{"compound": "Fr₂AgScCl₆", "space_group": "Fm3̄m, cubic", "method": "r2SCAN+rVV10", "calculated direct gap E_g^dir [eV]": 3.64, "bandgap calculated with spin–orbit coupling (SOC) [eV]": 3.59, "calculated minimum direct band gap with spin-orbit coupling [eV]": 3.61}
{"compound": "C₁₀H₁₄B₂Cl₄N₂O₄Pt", "space_group": "P1̄, triclinic", "method": "r2SCAN+rVV10", "C24 [GPa]": -2.5, "C25 [GPa]": -6.3, "C26 [GPa]": 2.8, "C34 [GPa]": -9.9, "C35 [GPa]": -8.2, "C36 [GPa]": 7.1}
{"compound": "La₂Ni₄AgSn₃", "space_group": "P4̄m2, tetragonal", "method": "DFT (r2SCAN)", "V_zz(La) [×10²¹ V/m²]": -3.26, "quadrupole asymmetry parameter for lanthanum": 0.43, "magnitude of the La quadrupole coupling constant [MHz]": 16.2, "highest ν_NQR(La) [MHz]": 3.41, "V_zz(Ag) [×10²¹ V/m²]": 7.31, "quadrupole asymmetry parameter for silver": 0.00}
{"compound": "FeCu₂Al₃", "space_group": "P4/mmm, tetragonal", "method": "DFT (r2SCAN)", "volume per atom [Å³/atom]": 12.5}
{"compound": "Eu₂VF₈", "space_group": "P1̄, triclinic", "method": "r2SCAN+U", "Eu magnetic moment [μ_B]": 6.32, "V magnetic moment [μ_B]": 1.51}
{"compound": "CsLaTe₂", "space_group": "R3̄m, rhombohedral", "method": "r2SCAN shifted to the HSE06 gap + spin-orbit coupling", "calculated blueshift of the absorption onset from the bandgap [eV]": 0.54, "direct absorption onset at α = 10 μm⁻¹ [eV]": 2.76, "α_direct at λ = 589 nm [per μm]": 0.00, "maximum theoretical PV efficiency for a 0.5-micrometer-thick absorber (direct absorption only) [%]": 9.3}
{"compound": "ordered Sr₀.₅Ca₀.₅MgSi", "space_group": "P3̄m1, trigonal", "method": "DFT (r2SCAN)", "remark": "metallic, and in good metals electrons carry most of the heat", "K/μ": 1.32, "speed of sound (longitudinal) [km/s]": 5.87, "transverse speed of sound [km/s]": 3.60, "mean acoustic wave velocity [km/s]": 3.98, "T_Debye [K]": 408, "amorphous limit of the lattice thermal conductivity [W m⁻¹ K⁻¹]": 0.86}
{"compound": "Pd₆AuSb", "space_group": "P4/mmm, tetragonal", "method": "DFT (r2SCAN)", "compression modulus [GPa]": 171}